Relaxed structures from a DFT study of Ru(acac)2(CO)2 adsorbed on Ru(10-15) precovered with 1.2 acac per nm²

They can include metastable forms and reference structures, such as a clean host or a free molecule. Learned potentials proposed many of the starting structures, and made any amorphous part.

A slab (C22H28O10Ru101), relaxed in rev-vdW-DF2 with the first 50 atoms held:
161
Lattice="14.2115 0 0 -6.4626 11.9131 0 0 0 27.5" pbc="T T F"
Ru 7.378 0.919 6
Ru 6.086 3.301 6
Ru 4.793 5.684 6
Ru 3.501 8.067 6
Ru 2.208 10.449 6
Ru 0.273 0.148 6.134
Ru -1.02 2.53 6.134
Ru -2.312 4.913 6.134
Ru -3.605 7.296 6.134
Ru -4.897 9.678 6.134
Ru 4.793 1.058 6.803
Ru 3.501 3.441 6.803
Ru 2.208 5.824 6.803
Ru 0.916 8.206 6.803
Ru -0.377 10.589 6.803
Ru 11.899 0.287 6.937
Ru 10.607 2.67 6.937
Ru 9.314 5.053 6.937
Ru 8.022 7.435 6.937
Ru 6.729 9.818 6.937
Ru 2.208 1.198 7.607
Ru 0.916 3.581 7.607
Ru -0.377 5.963 7.607
Ru -1.669 8.346 7.607
Ru -2.962 10.729 7.607
Ru 9.314 0.427 7.741
Ru 8.022 2.81 7.741
Ru 6.729 5.192 7.741
Ru 5.437 7.575 7.741
Ru 4.144 9.957 7.741
Ru -0.377 1.338 8.41
Ru -1.669 3.72 8.41
Ru -2.962 6.103 8.41
Ru -4.254 8.485 8.41
Ru -5.547 10.868 8.41
Ru 6.729 0.567 8.544
Ru 5.437 2.949 8.544
Ru 4.144 5.332 8.544
Ru 2.852 7.714 8.544
Ru 1.559 10.097 8.544
Ru 11.25 1.477 9.214
Ru 9.957 3.86 9.214
Ru 8.665 6.242 9.214
Ru 7.372 8.625 9.214
Ru 6.08 11.008 9.214
Ru 4.144 0.706 9.348
Ru 2.852 3.089 9.348
Ru 1.559 5.471 9.348
Ru 0.267 7.854 9.348
Ru -1.026 10.237 9.348
Ru 8.671 1.615 10.022
Ru 7.375 4.01 10.022
Ru 6.092 6.389 10.034
Ru 4.798 8.764 10.003
Ru 3.502 11.152 10.014
Ru 1.565 0.836 10.136
Ru 0.277 3.242 10.125
Ru -1.019 5.607 10.119
Ru -2.314 7.992 10.126
Ru -3.607 10.371 10.123
Ru 6.066 1.752 10.809
Ru 4.782 4.134 10.79
Ru 3.483 6.517 10.787
Ru 2.202 8.911 10.78
Ru 0.895 11.284 10.786
Ru 13.177 0.996 10.928
Ru 11.88 3.36 10.943
Ru 10.582 5.734 10.935
Ru 9.297 8.127 10.935
Ru 8.015 10.508 10.946
Ru 3.48 1.868 11.618
Ru 2.17 4.271 11.634
Ru 0.882 6.65 11.648
Ru -0.399 9.031 11.607
Ru -1.681 11.431 11.611
Ru 10.585 1.12 11.716
Ru 9.278 3.486 11.735
Ru 8.01 5.883 11.742
Ru 6.715 8.265 11.749
Ru 5.398 10.644 11.753
Ru 0.877 2.068 12.324
Ru -0.415 4.408 12.321
Ru -1.723 6.738 12.32
Ru -2.975 9.159 12.364
Ru 7.972 1.26 12.466
Ru 6.686 3.584 12.478
Ru 5.353 6.037 12.509
Ru 4.076 8.437 12.455
Ru 2.771 10.779 12.482
Ru -4.298 11.52 12.509
Ru 12.568 2.2 13.139
Ru 11.284 4.588 13.12
Ru 9.979 6.913 13.082
Ru 8.629 9.277 13.126
Ru 7.23 11.693 13.087
Ru 1.632 8.588 13.205
Ru 5.463 1.431 13.305
Ru 4.189 3.784 13.299
Ru 2.907 6.247 13.284
Ru 0.298 10.868 13.342
C 2.051 0.701 14.086
O 1.618 1.81 14.412
O -2.3 9.69 14.351
H -1.068 7.353 14.464
O 4.635 6.144 14.595
O 12.889 0.786 14.819
O 11.526 3.236 14.778
C -1.028 9.51 14.785
O 1.819 5.634 14.948
O 4.626 0.552 15.146
C 4.75 4.857 15.079
H 6.902 4.889 15.209
H 8.37 7.02 15.189
C -0.697 8.1 15.191
O -4.961 9.635 15.205
C 5.885 0.044 15.338
H 8.899 3.543 15.293
H 0.388 7.926 15.324
Ru -3.503 11.159 15.267
H 5.296 10.311 15.368
C -0.293 10.558 15.404
C 3.574 4.098 15.48
H 7.115 8.22 15.487
C 2.244 4.603 15.577
C 11.999 0.475 15.717
H 6.834 1.948 15.731
C 10.785 2.673 15.685
C 6.031 4.669 15.847
H 0.392 3.587 15.871
C 8.01 7.761 15.94
H 0.567 10.259 16.01
H 3.783 3.199 16.068
C 9.607 3.473 16.141
H 7.814 0.537 16.166
C 6.79 0.938 16.155
C 11.027 1.379 16.17
H 6.113 3.652 16.244
H -1.2 7.877 16.152
C 9.084 8.773 16.176
C 5.576 10.976 16.208
H 9.92 4.503 16.377
C 1.915 0.162 16.472
C 1.234 3.957 16.48
H 6.603 10.713 16.507
H 6.038 5.375 16.699
H 10.348 1.015 16.941
H 7.743 7.224 16.858
H 9.101 3.024 17.004
O -2.62 10.336 16.999
H 4.889 10.806 17.046
H 1.649 3.127 17.06
H 6.402 1.003 17.189
H 0.833 4.725 17.16
O 1.256 0.617 17.312
C -4.356 8.707 17.339
C -3.182 9.412 17.68
H 9.539 7.949 18.054
H -1.419 8.817 18.739
C -2.468 9.062 18.962
H -2.934 8.221 19.487
H -2.46 9.943 19.622

A slab (C22H28O10Ru101), relaxed in rev-vdW-DF2 with the first 50 atoms held:
161
Lattice="14.2115 0 0 -6.4626 11.9131 0 0 0 27.5" pbc="T T F"
Ru 7.378 0.919 6
Ru 6.086 3.301 6
Ru 4.793 5.684 6
Ru 3.501 8.067 6
Ru 2.208 10.449 6
Ru 0.273 0.148 6.134
Ru -1.02 2.53 6.134
Ru -2.312 4.913 6.134
Ru -3.605 7.296 6.134
Ru -4.897 9.678 6.134
Ru 4.793 1.058 6.803
Ru 3.501 3.441 6.803
Ru 2.208 5.824 6.803
Ru 0.916 8.206 6.803
Ru -0.377 10.589 6.803
Ru 11.899 0.287 6.937
Ru 10.607 2.67 6.937
Ru 9.314 5.053 6.937
Ru 8.022 7.435 6.937
Ru 6.729 9.818 6.937
Ru 2.208 1.198 7.607
Ru 0.916 3.581 7.607
Ru -0.377 5.963 7.607
Ru -1.669 8.346 7.607
Ru -2.962 10.729 7.607
Ru 9.314 0.427 7.741
Ru 8.022 2.81 7.741
Ru 6.729 5.192 7.741
Ru 5.437 7.575 7.741
Ru 4.144 9.957 7.741
Ru -0.377 1.338 8.41
Ru -1.669 3.72 8.41
Ru -2.962 6.103 8.41
Ru -4.254 8.485 8.41
Ru -5.547 10.868 8.41
Ru 6.729 0.567 8.544
Ru 5.437 2.949 8.544
Ru 4.144 5.332 8.544
Ru 2.852 7.714 8.544
Ru 1.559 10.097 8.544
Ru 11.25 1.477 9.214
Ru 9.957 3.86 9.214
Ru 8.665 6.242 9.214
Ru 7.372 8.625 9.214
Ru 6.08 11.008 9.214
Ru 4.144 0.706 9.348
Ru 2.852 3.089 9.348
Ru 1.559 5.471 9.348
Ru 0.267 7.854 9.348
Ru -1.026 10.237 9.348
Ru 8.665 1.619 10.017
Ru 7.381 4.007 10.019
Ru 6.085 6.386 10.014
Ru 4.795 8.761 10.013
Ru 3.501 11.145 10.013
Ru 1.563 0.842 10.134
Ru 0.263 3.242 10.123
Ru -1.019 5.615 10.121
Ru -2.314 8.003 10.129
Ru -3.609 10.379 10.127
Ru 6.072 1.748 10.803
Ru 4.795 4.134 10.784
Ru 3.489 6.514 10.795
Ru 2.206 8.917 10.778
Ru 0.898 11.284 10.786
Ru 13.173 0.981 10.908
Ru 11.873 3.381 10.919
Ru 10.591 5.732 10.948
Ru 9.298 8.127 10.941
Ru 8.007 10.522 10.954
Ru 3.502 1.883 11.626
Ru 2.181 4.262 11.618
Ru 0.895 6.652 11.624
Ru -0.385 9.034 11.629
Ru -1.676 11.429 11.614
Ru 10.561 1.108 11.709
Ru 9.298 3.498 11.724
Ru 5.403 10.637 11.748
Ru 7.995 5.888 11.753
Ru 6.708 8.256 11.77
Ru 0.859 2.059 12.319
Ru -0.408 4.426 12.312
Ru -1.7 6.787 12.314
Ru 4.12 8.392 12.45
Ru -2.991 9.169 12.358
Ru 7.973 1.244 12.469
Ru 6.661 3.592 12.479
Ru 5.413 6.02 12.456
Ru 2.771 10.777 12.482
Ru -4.291 11.549 12.507
Ru 12.466 2.158 13.094
Ru 9.975 6.936 13.086
Ru 8.624 9.29 13.13
Ru 7.241 11.728 13.12
Ru 11.332 4.585 13.155
Ru 1.63 8.556 13.243
Ru 5.466 1.444 13.304
Ru 4.201 3.777 13.251
Ru 2.83 6.164 13.314
Ru 0.327 10.888 13.35
C 2.129 0.813 14.047
O 1.752 1.956 14.338
O -2.391 9.724 14.37
H -1.239 7.334 14.518
H 9.552 2.129 14.816
H 10.349 0.315 14.89
O 3.558 4.904 14.934
C -1.184 9.479 14.888
O 2.391 7.463 14.991
O 13.614 0.117 15.125
O 4.648 0.575 15.127
C 12.48 0.829 15.116
C 12.566 2.273 15.227
C 11.441 3.201 15.158
O 11.709 4.506 15.165
O -5.042 9.804 15.201
H 4.994 10.878 15.179
C 5.896 0.015 15.299
H 7.807 7.46 15.289
C -0.96 8.059 15.311
Ru -3.53 11.266 15.255
C 11.248 0.011 15.44
C -0.358 10.506 15.398
H -0.665 2.7 15.467
C 10.014 2.835 15.522
H 9.413 3.754 15.505
H 0.076 7.856 15.609
H 6.795 8.867 15.622
H 6.826 1.911 15.797
H 5.925 4.219 16.03
C 7.606 8.249 16.042
H 0.479 10.183 16.02
H 7.834 0.487 16.141
C 4.098 5.289 16.057
C 3.055 7.572 16.105
H 2.997 9.699 16.084
C 6.805 0.873 16.156
H -1.637 7.845 16.159
C 8.83 9.087 16.237
C 2.002 0.412 16.449
H 11.042 0.079 16.525
H 9.978 2.396 16.535
C 3.862 6.549 16.622
H 4.569 3.308 16.708
C 5.034 4.307 16.681
C 2.91 8.881 16.818
H 7.279 7.773 16.975
O -2.736 10.402 17.017
H 6.428 0.869 17.196
O 1.499 1.022 17.294
H 1.908 8.953 17.275
C -4.668 9.03 17.436
H 4.36 6.756 17.569
H 3.66 9.005 17.609
H 5.345 4.607 17.689
C -3.412 9.598 17.745
H 9.113 8.389 18.203
H -1.729 8.897 18.865
C -2.756 9.243 19.055
H -3.304 8.469 19.605
H -2.681 10.148 19.678

A slab (C22H28O10Ru101), relaxed in rev-vdW-DF2 with the first 50 atoms held:
161
Lattice="14.2115 0 0 -6.4626 11.9131 0 0 0 27.5" pbc="T T F"
Ru 7.378 0.919 6
Ru 6.086 3.301 6
Ru 4.793 5.684 6
Ru 3.501 8.067 6
Ru 2.208 10.449 6
Ru 0.273 0.148 6.134
Ru -1.02 2.53 6.134
Ru -2.312 4.913 6.134
Ru -3.605 7.296 6.134
Ru -4.897 9.678 6.134
Ru 4.793 1.058 6.803
Ru 3.501 3.441 6.803
Ru 2.208 5.824 6.803
Ru 0.916 8.206 6.803
Ru -0.377 10.589 6.803
Ru 11.899 0.287 6.937
Ru 10.607 2.67 6.937
Ru 9.314 5.053 6.937
Ru 8.022 7.435 6.937
Ru 6.729 9.818 6.937
Ru 2.208 1.198 7.607
Ru 0.916 3.581 7.607
Ru -0.377 5.963 7.607
Ru -1.669 8.346 7.607
Ru -2.962 10.729 7.607
Ru 9.314 0.427 7.741
Ru 8.022 2.81 7.741
Ru 6.729 5.192 7.741
Ru 5.437 7.575 7.741
Ru 4.144 9.957 7.741
Ru -0.377 1.338 8.41
Ru -1.669 3.72 8.41
Ru -2.962 6.103 8.41
Ru -4.254 8.485 8.41
Ru -5.547 10.868 8.41
Ru 6.729 0.567 8.544
Ru 5.437 2.949 8.544
Ru 4.144 5.332 8.544
Ru 2.852 7.714 8.544
Ru 1.559 10.097 8.544
Ru 11.25 1.477 9.214
Ru 9.957 3.86 9.214
Ru 8.665 6.242 9.214
Ru 7.372 8.625 9.214
Ru 6.08 11.008 9.214
Ru 4.144 0.706 9.348
Ru 2.852 3.089 9.348
Ru 1.559 5.471 9.348
Ru 0.267 7.854 9.348
Ru -1.026 10.237 9.348
Ru 8.669 1.611 10.018
Ru 7.374 4.006 10.014
Ru 6.083 6.388 10.016
Ru 4.795 8.764 10.009
Ru 3.507 11.15 10.021
Ru 1.568 0.84 10.131
Ru 0.268 3.243 10.117
Ru -1.022 5.612 10.13
Ru -2.316 8 10.133
Ru -3.608 10.379 10.126
Ru 6.076 1.749 10.805
Ru 4.793 4.134 10.787
Ru 3.49 6.513 10.794
Ru 2.206 8.919 10.776
Ru 0.896 11.284 10.786
Ru 13.162 0.998 10.936
Ru 11.885 3.355 10.916
Ru 10.585 5.754 10.919
Ru 8.007 10.518 10.935
Ru 9.303 8.125 10.957
Ru 3.505 1.887 11.627
Ru 2.186 4.268 11.617
Ru 0.888 6.654 11.623
Ru -0.389 9.035 11.624
Ru -1.675 11.425 11.615
Ru 10.591 1.124 11.727
Ru 9.27 3.486 11.71
Ru 8.002 5.894 11.726
Ru 6.709 8.256 11.769
Ru 5.389 10.633 11.794
Ru 0.871 2.063 12.313
Ru -0.406 4.418 12.312
Ru -1.705 6.773 12.316
Ru 4.123 8.395 12.447
Ru -2.99 9.183 12.363
Ru 7.975 1.247 12.47
Ru 6.659 3.589 12.482
Ru 5.41 6.019 12.456
Ru 2.773 10.775 12.482
Ru -4.297 11.555 12.502
Ru 12.563 2.234 13.142
Ru 11.213 4.538 13.098
Ru 10.008 6.916 13.144
Ru 8.607 9.314 13.123
Ru 7.247 11.69 13.072
Ru 1.63 8.558 13.242
Ru 5.469 1.442 13.307
Ru 4.195 3.786 13.256
Ru 2.825 6.161 13.305
Ru 0.316 10.876 13.349
C 2.078 0.802 14.054
O 1.709 1.948 14.347
O -2.389 9.765 14.35
H -1.059 7.404 14.424
H 9.553 2.122 14.796
H 8.558 3.825 14.936
C -1.171 9.53 14.862
O 3.556 4.934 14.95
O 2.406 7.5 14.984
O 4.603 0.602 15.135
O 12.712 2.585 15.138
C 11.486 3.11 15.149
C 10.15 5.331 15.108
H 8.019 5.503 15.071
O 10.228 6.672 15.148
C 11.376 4.563 15.231
H 7.534 7.743 15.154
O -5.084 9.815 15.204
C 5.856 0.071 15.313
C -0.933 8.111 15.274
Ru -3.558 11.266 15.261
C 8.773 4.785 15.419
C -0.368 10.567 15.4
C 10.377 2.144 15.526
H -1.919 5.105 15.489
H 10.809 1.135 15.56
H 0.07 7.953 15.692
H 6.748 1.984 15.81
H 3.433 9.769 15.78
H 6.671 9.063 15.944
H 5.902 4.188 16.036
C 4.129 5.346 16.046
C 3.185 7.673 16.016
H -1.709 7.832 16.008
H 0.467 10.253 16.029
H 7.792 0.579 16.135
C 7.5 8.347 16.078
C 6.756 0.944 16.164
C 8.782 9.099 16.243
C 1.951 0.386 16.458
H 9.963 2.397 16.518
H 8.672 4.663 16.515
C 3.971 6.643 16.553
C 3.207 9.053 16.592
C 5.034 4.353 16.7
H 4.521 3.382 16.792
H 7.293 7.692 16.933
H 2.212 9.32 16.986
O -2.758 10.374 17.005
H 6.389 0.928 17.208
O 1.39 0.966 17.287
C -4.704 9.025 17.431
H 3.944 9.155 17.397
H 4.533 6.883 17.455
H 5.385 4.69 17.683
C -3.432 9.561 17.725
H 9.078 8.378 18.195
H -1.786 8.668 18.755
C -2.745 9.149 19.003
H -3.348 8.457 19.601
H -2.514 10.045 19.597

A slab (C22H28O10Ru101), relaxed in rev-vdW-DF2 with the first 50 atoms held:
161
Lattice="14.2115 0 0 -6.4626 11.9131 0 0 0 27.5" pbc="T T F"
Ru 7.378 0.919 6
Ru 6.086 3.301 6
Ru 4.793 5.684 6
Ru 3.501 8.067 6
Ru 2.208 10.449 6
Ru 0.273 0.148 6.134
Ru -1.02 2.53 6.134
Ru -2.312 4.913 6.134
Ru -3.605 7.296 6.134
Ru -4.897 9.678 6.134
Ru 4.793 1.058 6.803
Ru 3.501 3.441 6.803
Ru 2.208 5.824 6.803
Ru 0.916 8.206 6.803
Ru -0.377 10.589 6.803
Ru 11.899 0.287 6.937
Ru 10.607 2.67 6.937
Ru 9.314 5.053 6.937
Ru 8.022 7.435 6.937
Ru 6.729 9.818 6.937
Ru 2.208 1.198 7.607
Ru 0.916 3.581 7.607
Ru -0.377 5.963 7.607
Ru -1.669 8.346 7.607
Ru -2.962 10.729 7.607
Ru 9.314 0.427 7.741
Ru 8.022 2.81 7.741
Ru 6.729 5.192 7.741
Ru 5.437 7.575 7.741
Ru 4.144 9.957 7.741
Ru -0.377 1.338 8.41
Ru -1.669 3.72 8.41
Ru -2.962 6.103 8.41
Ru -4.254 8.485 8.41
Ru -5.547 10.868 8.41
Ru 6.729 0.567 8.544
Ru 5.437 2.949 8.544
Ru 4.144 5.332 8.544
Ru 2.852 7.714 8.544
Ru 1.559 10.097 8.544
Ru 11.25 1.477 9.214
Ru 9.957 3.86 9.214
Ru 8.665 6.242 9.214
Ru 7.372 8.625 9.214
Ru 6.08 11.008 9.214
Ru 4.144 0.706 9.348
Ru 2.852 3.089 9.348
Ru 1.559 5.471 9.348
Ru 0.267 7.854 9.348
Ru -1.026 10.237 9.348
Ru 8.669 1.611 10.018
Ru 7.374 4.006 10.014
Ru 6.083 6.388 10.016
Ru 4.795 8.764 10.009
Ru 3.507 11.15 10.021
Ru 1.568 0.84 10.131
Ru 0.268 3.243 10.118
Ru -1.022 5.611 10.13
Ru -2.316 8.001 10.132
Ru -3.608 10.379 10.126
Ru 6.076 1.749 10.805
Ru 4.793 4.134 10.787
Ru 3.49 6.513 10.794
Ru 2.206 8.918 10.776
Ru 0.895 11.283 10.786
Ru 13.161 0.998 10.936
Ru 11.885 3.355 10.916
Ru 10.584 5.754 10.919
Ru 8.007 10.518 10.935
Ru 9.303 8.125 10.956
Ru 3.504 1.887 11.627
Ru 2.186 4.268 11.617
Ru 0.888 6.654 11.623
Ru -0.389 9.035 11.624
Ru -1.675 11.425 11.615
Ru 10.59 1.124 11.727
Ru 9.27 3.486 11.71
Ru 8.002 5.894 11.726
Ru 6.709 8.256 11.769
Ru 5.389 10.633 11.794
Ru 0.871 2.063 12.313
Ru -0.406 4.418 12.313
Ru -1.705 6.773 12.316
Ru 4.123 8.395 12.447
Ru -2.991 9.182 12.363
Ru 7.975 1.247 12.47
Ru 6.659 3.589 12.482
Ru 5.41 6.018 12.456
Ru 2.773 10.775 12.482
Ru -4.297 11.555 12.503
Ru 12.562 2.233 13.142
Ru 11.212 4.538 13.098
Ru 10.007 6.916 13.144
Ru 8.606 9.314 13.123
Ru 7.247 11.69 13.072
Ru 1.631 8.558 13.243
Ru 5.469 1.442 13.306
Ru 4.196 3.785 13.256
Ru 2.825 6.161 13.306
Ru 0.316 10.877 13.35
C 2.079 0.801 14.055
O 1.708 1.946 14.348
O -2.39 9.761 14.35
H -1.048 7.399 14.416
H 9.543 2.13 14.794
H 8.55 3.835 14.934
O 3.55 4.927 14.948
C -1.173 9.524 14.862
O 2.405 7.495 14.985
O 4.605 0.597 15.133
O 12.705 2.583 15.139
C 11.479 3.11 15.148
C 10.148 5.334 15.109
H 8.017 5.514 15.078
O 10.229 6.675 15.148
C 11.372 4.564 15.231
H 7.524 7.75 15.154
O -5.087 9.817 15.203
C 5.858 0.063 15.313
C -0.935 8.104 15.271
Ru -3.557 11.264 15.261
C 8.77 4.792 15.421
C -0.369 10.559 15.4
C 10.368 2.147 15.523
H -1.921 5.103 15.489
H 10.797 1.136 15.553
H 0.063 7.948 15.7
H 6.753 1.975 15.809
H 3.426 9.76 15.797
H 6.664 9.074 15.941
H 5.892 4.176 16.046
C 4.117 5.333 16.049
C 3.178 7.662 16.022
H -1.719 7.819 15.994
H 0.466 10.244 16.03
H 7.794 0.569 16.137
C 7.491 8.355 16.077
C 6.758 0.935 16.164
C 8.775 9.104 16.243
C 1.956 0.387 16.459
H 9.957 2.398 16.516
H 8.671 4.664 16.517
C 3.959 6.629 16.559
C 3.198 9.039 16.605
C 5.017 4.336 16.703
H 4.504 3.364 16.782
H 7.28 7.702 16.933
H 2.203 9.304 16.999
O -2.76 10.367 17.005
H 6.39 0.921 17.207
O 1.398 0.97 17.289
C -4.713 9.028 17.432
H 3.935 9.138 17.412
H 4.516 6.864 17.466
H 5.358 4.665 17.692
C -3.436 9.554 17.723
H 9.067 8.384 18.197
H -1.926 8.415 18.714
C -2.74 9.107 18.984
H -2.282 9.973 19.481
H -3.417 8.592 19.674

A slab (C22H28O10Ru101), relaxed in rev-vdW-DF2 with the first 50 atoms held:
161
Lattice="14.2115 0 0 -6.4626 11.9131 0 0 0 27.5" pbc="T T F"
Ru 7.378 0.919 6
Ru 6.086 3.301 6
Ru 4.793 5.684 6
Ru 3.501 8.067 6
Ru 2.208 10.449 6
Ru 0.273 0.148 6.134
Ru -1.02 2.53 6.134
Ru -2.312 4.913 6.134
Ru -3.605 7.296 6.134
Ru -4.897 9.678 6.134
Ru 4.793 1.058 6.803
Ru 3.501 3.441 6.803
Ru 2.208 5.824 6.803
Ru 0.916 8.206 6.803
Ru -0.377 10.589 6.803
Ru 11.899 0.287 6.937
Ru 10.607 2.67 6.937
Ru 9.314 5.053 6.937
Ru 8.022 7.435 6.937
Ru 6.729 9.818 6.937
Ru 2.208 1.198 7.607
Ru 0.916 3.581 7.607
Ru -0.377 5.963 7.607
Ru -1.669 8.346 7.607
Ru -2.962 10.729 7.607
Ru 9.314 0.427 7.741
Ru 8.022 2.81 7.741
Ru 6.729 5.192 7.741
Ru 5.437 7.575 7.741
Ru 4.144 9.957 7.741
Ru -0.377 1.338 8.41
Ru -1.669 3.72 8.41
Ru -2.962 6.103 8.41
Ru -4.254 8.485 8.41
Ru -5.547 10.868 8.41
Ru 6.729 0.567 8.544
Ru 5.437 2.949 8.544
Ru 4.144 5.332 8.544
Ru 2.852 7.714 8.544
Ru 1.559 10.097 8.544
Ru 11.25 1.477 9.214
Ru 9.957 3.86 9.214
Ru 8.665 6.242 9.214
Ru 7.372 8.625 9.214
Ru 6.08 11.008 9.214
Ru 4.144 0.706 9.348
Ru 2.852 3.089 9.348
Ru 1.559 5.471 9.348
Ru 0.267 7.854 9.348
Ru -1.026 10.237 9.348
Ru 8.673 1.615 10.013
Ru 7.378 4.002 10.009
Ru 6.081 6.388 10.01
Ru 4.799 8.766 10.021
Ru 3.508 11.154 10.014
Ru 1.575 0.848 10.12
Ru 0.274 3.231 10.13
Ru -1.015 5.621 10.141
Ru -2.309 7.988 10.145
Ru -3.605 10.378 10.153
Ru 6.076 1.757 10.775
Ru 4.782 4.131 10.777
Ru 3.493 6.522 10.782
Ru 2.196 8.898 10.798
Ru 0.909 11.291 10.793
Ru 13.162 0.978 10.949
Ru 11.877 3.37 10.939
Ru 10.589 5.741 10.912
Ru 9.314 8.107 10.927
Ru 7.993 10.545 10.937
Ru 3.485 1.883 11.638
Ru 2.164 4.279 11.611
Ru 0.936 6.653 11.629
Ru -0.386 9.047 11.634
Ru 10.584 1.134 11.717
Ru 9.276 3.489 11.727
Ru 7.968 5.856 11.736
Ru 6.703 8.261 11.746
Ru 5.412 10.649 11.731
Ru -1.69 11.424 11.654
Ru 0.873 2.041 12.306
Ru -0.394 4.375 12.337
Ru -4.299 11.572 12.329
Ru -2.954 9.188 12.409
Ru 7.94 1.239 12.481
Ru 6.693 3.627 12.452
Ru 5.36 6 12.469
Ru -1.617 6.821 12.547
Ru 4.081 8.357 12.48
Ru 2.797 10.777 12.465
Ru 12.581 2.222 13.085
Ru 11.252 4.582 13.112
Ru 9.93 6.856 13.143
Ru 8.608 9.311 13.062
Ru 0.326 10.962 13.227
Ru 7.413 11.76 13.17
Ru 5.471 1.411 13.324
Ru 4.165 3.776 13.272
Ru 2.943 6.187 13.332
Ru 1.641 8.613 13.268
C -0.728 7.364 14.203
C -3.756 8.55 14.211
O 5.886 11.206 14.451
H 8.145 5.313 14.64
O 0.349 7.756 14.667
O 0.784 0.159 14.914
C 9.123 5.732 14.906
O -4.545 9.309 14.875
H 0.168 4.582 14.968
C 10.192 4.697 14.959
O -2.741 5.151 15.127
O 5.188 1.907 15.215
H 2.715 2.193 15.159
H 8.99 2.921 15.174
C 3.18 3.183 15.196
O 2.569 5.533 15.24
Ru -2.44 7.228 15.198
C 4.642 3.165 15.269
C 2.27 4.263 15.322
H 10.721 2.679 15.534
H 0.587 2.898 15.456
C 9.879 3.382 15.631
C 0.828 3.961 15.602
H 6.999 7.197 15.581
H 4.447 9.396 15.746
C 5.934 10.925 15.707
H 6.463 4.175 15.799
O -1.94 9.152 15.793
H -0.057 11.158 15.905
C 9.057 6.704 15.984
H 3.819 11.021 16.018
C 5.414 4.138 16.126
H 4.979 5.145 16.073
C -5.931 11.652 16.104
C 4.659 10.351 16.258
C 7.704 7.189 16.427
C 7.056 11.108 16.525
H -1.651 11.55 16.543
H 0.597 4.242 16.643
O 10.082 7.171 16.563
H 9.68 3.554 16.706
C -1.09 9.47 16.702
C -0.763 10.937 16.735
O -1.296 6.517 16.772
H -4.057 10.958 16.789
H 7.788 8.193 16.86
H 2.191 0.801 16.963
C -4.78 11.745 17.064
H 5.393 3.792 17.177
H 7.302 6.5 17.189
H 4.709 10.186 17.341
C -0.579 7.203 17.582
C -0.451 8.596 17.589
H 6.971 10.814 17.57
H -0.282 11.239 17.674
H 1.16 6.08 18.09
H -5.094 11.595 18.104
H 0.222 9.034 18.324
C 0.215 6.386 18.569
H -0.34 5.48 18.843
H 0.461 6.962 19.47
